optB86b-vdW predicts that orthorhombic ordered Ta0.5Nb0.5 (space group Cmmm) has a theoretical energy band gap of 0.00 eV.
DFT-LDA gives tetragonal ordered Cd0.5Zn2.5As2 (space group P-42m) a theoretical energy band gap of 0.00 eV.
DFT (PBE) predicts that Co3Ni2Si10 (space group Immm) (-1.2% uniaxial strain along [100]) has a theoretical energy band gap of 0.00 eV.
MACE-MPA-0 (machine-learned potential) predicts that a sheet of HfSSe (+3.2% uniaxial strain along the shortest lattice vector) (remark: without LO-TO splitting) has a maximum zone-center phonon frequency (no LO-TO splitting) of 283 cm^-1.